DFT results

We ran r²SCAN on Sn4In4Ag (space group I-42m) and found that its bulk modulus K is 50 GPa.

We ran r2SCAN shifted to the HSE06 gap on Ru2CdO6 (space group P-31m) and found that its zero-frequency electronic refractive index is 2.81, its optical permittivity ε_opt is 7.88, its RI at 589 nm is 3.44, its birefringence in the long-wavelength limit is 0.448, its double refraction for 589 nm light is 0.658 and its lowest photon energy with direct absorption coefficient α_dir ≥ 1 μm⁻¹ is 1.86 eV.

When Ga4AuRuY2 (space group Amm2) is calculated with r²SCAN, the R(450 nm) is 50 %, the R(550 nm) is 52 %, the R(633 nm) is 52 % and the R(650 nm) is 51 %.

We ran r²SCAN on Sn4Au3PdLa2 (space group P-4m2) and found that its calculated fundamental gap including spin–orbit effects is 0.00 eV.

We ran r²SCAN on Pt9MnTa2 (space group P4/mmm) (remark: metallic, and in good metals electrons carry most of the heat) and found that its ratio of bulk modulus to shear modulus is 2.25, its longitudinal speed of sound is 4.56 km/s, its shear wave velocity is 2.41 km/s, its mean sound speed is 2.69 km/s, its Debye temperature θD is 322 K and its minimum phonon thermal conductivity is 0.84 W/(m K).

We ran r²SCAN on K2Rb2Sb2O5 (space group Cm) and found that its dNN(Sb–O) is 1.91 Å, its dNN(K–O) is 2.62 Å and its dNN(Rb–O) is 2.93 Å.

When TmBi2O4Br (space group P4/mmm) is calculated with r²SCAN, the mean Bader basin volume V_Bader of Tm is 12.0 Å³, the mean Bader basin volume V_Bader of Bi is 20.0 Å³, the mean Bader basin volume V_Bader of O is 13.0 Å³ and the mean Bader basin volume V_Bader of Br is 32.5 Å³.

We ran r²SCAN on IrY3O (space group Cmcm) and found that its volume-normalized absorption cross section of a small nanosphere in water (400–700 nm) is 20 μm²/μm³ and its volume-normalized absorption cross section of a small nanosphere in water (700–1350 nm) is 7.6 μm²/μm³.

When Co2SrN2 (space group Ibam) is calculated with HSE06, the calculated minimum direct band gap is 1.54 eV.

We ran r2SCAN+U on NiZnP2O7 (space group P-1) and found that its single-crystal elastic constant C45 is 0.0 GPa, its single-crystal elastic constant C46 is 5.9 GPa and its single-crystal elastic constant C56 is -1.6 GPa.

When SrCrIrO6 (space group P312) is calculated with r²SCAN, the volume is 13.4 A^3/atom.

When PdPTe (space group Pbcn) is calculated with r2SCAN+rVV10, the 5p-projected electron count per Te site in the occupied bands is 4.1 and the occupied Te 5p band centre relative to the VBM is -3.02 eV.

We ran r2SCAN+rVV10 on Tl4SeIF (space group P21/m) and found that its ⟨q_Bader⟩(Tl) is 0.58 e, its ⟨q_Bader⟩(Se) is -0.93 e, its ⟨q_Bader⟩(I) is -0.61 e and its ⟨q_Bader⟩(F) is -0.79 e.

We ran r²SCAN on RhTlF4 (space group C2/c) and found that its calculated minimum direct band gap is 1.35 eV and its calculated fundamental gap including spin–orbit effects is 1.14 eV.

We ran r²SCAN on GaPdTm (space group Pnma) and found that its unscreened Drude plasma frequency ħω_p is 4.24 eV, its smallest eigenvalue of the unscreened plasma frequency tensor is 3.34 eV, its lowest volume plasmon energy Ep is 13.95 eV, its −Re(ε)/Im(ε) at a wavelength of 633 nm is 0.42, its αs (opaque sample) is 38 % and its luminous transmittance T_lum for a 10 nm thin film is 35 %.

When Sn3Pb4Ce3 (space group Cmmm) is calculated with r²SCAN, the ⟨q_Bader⟩(Ce) is 1.32 e, the ⟨q_Bader⟩(Pb) is -0.43 e and the ⟨q_Bader⟩(Sn) is -0.74 e.